DFT results

HSE06-D3(BJ)//r2SCAN+rVV10 predicts that the reaction O-WF5* + ZnEt2 → O-WEtF4* + ZnEtF (ligand swap with a co-reactant; following O-H* + WF6 → O-WF5* + HF; the grafted W is bonded to one O of the surface) on α-cristobalite SiO2(101) surface with a single-silanol density of 4.9 nm⁻² (1.63 nm² slab cell) (remark: not checked against measurements; a higher saddle may lie on the way) has a ΔE‡ (from the adsorbed state) of 0.68 eV, an apparent activation energy (TS relative to the separated reactants) of -0.09 eV, a reverse barrier from the adsorbed products of 1.09 eV and a maximum uphill energy along the full pathway through desorption, from any state to any later one of 1.54 eV.
r2SCAN+rVV10 gives the reaction AsH2* + H* → AsH* + H2(g) (elimination from an adsorbed fragment; the group's H leaves with the other site's H, and its As atom bonds to that site) at the two atoms of one dimer (Si-AsH2 and Si-H) on otherwise H-saturated Si(001)(2×1) (2.36 nm² slab cell) (remark: not checked against measurements; a structure isn't fully relaxed) a ΔE‡ of 2.49 eV and a reverse barrier from the adsorbed products of 1.62 eV.